Na2PtIBr5 in P1 / HSE06+D3(BJ) / electron effective mass m*: 1.19 mₑ
rhombohedral B7NSb6 in R3 / r2SCAN+D4 / electron effective mass m*: 0.34 mₑ
tetragonal silver copper aluminum telluride AgCuAl2Te4 in I-42m / HSE06 / electron effective mass m*: 0.15 mₑ
monoclinic Mg4ZnS2SeTe2 in Cm / r²SCAN / electron effective mass m*: 0.24 mₑ
tetragonal B7N5P2 in I-4m2 / r²SCAN / electron effective mass m*: 0.89 mₑ
orthorhombic La4O4TeS in Cmmm / LDA (VWN) / electron effective mass m*: 0.63 mₑ
monoclinic scandium gallium nitride Sc5GaN6 in P2/m / TASK / electron effective mass m*: 0.31 mₑ
trigonal barium calcium telluride Ba2CaTe3 in P-3m1 / LDA / electron effective mass m*: 0.33 mₑ
Cd6Zn2SSe7 in P3m1 / HISS / electron effective mass m*: 0.14 mₑ
InAlMo2O8 in P-3m1 / MVS (remark: doubtful) / electron effective mass m*: 2.33 mₑ
monoclinic LuFCl2 in C2/c / PBEsol / electron effective mass m*: 0.93 mₑ
orthorhombic LaSeCl in Pmmn / r2SCAN+D3(BJ) (remark: doubtful) / electron effective mass m*: 1.67 mₑ
Pb3Sn2S4Se in R3m / r²SCAN (remark: doubtful: the gap is so narrow that the bands may be inverted) / electron effective mass m*: 0.11 mₑ
LaY3TeSe3At4 in Cm / r2SCAN+D3(BJ) (remark: doubtful) / electron effective mass m*: 2.13 mₑ
rhombohedral In3Al2PAs4 in R3m / PBEsol / electron effective mass m*: 0.04 mₑ
monoclinic RbAgI2O6 in Pm / PBEsol / electron effective mass m*: 0.43 mₑ
cubic lithium vanadium telluride Li3VTe4 in P-43m / PBEsol / electron effective mass m*: 1.68 mₑ
KCuO in Cmcm / HSE03 (remark: doubtful) / electron effective mass m*: 1.16 mₑ
tetragonal Ag2CdSiTe4 in I-42m / HSE06 / electron effective mass m*: 0.11 mₑ
SrCd2O3 in Immm / r²SCAN / electron effective mass m*: 0.23 mₑ
monoclinic AuTlI3Br in Cc / rVV10 (remark: doubtful: the gap is so narrow that the bands may be inverted) / electron effective mass m*: 0.39 mₑ
LaPbSOCl in Pm / r2SCAN+rVV10 / electron effective mass m*: 0.98 mₑ
rhombohedral hafnium zirconium fluoride HfZr3F8 in R3m / rVV10 / electron effective mass m*: 1.08 mₑ
tetragonal CsSrH2F in P4/mmm / PBEsol / electron effective mass m*: 0.43 mₑ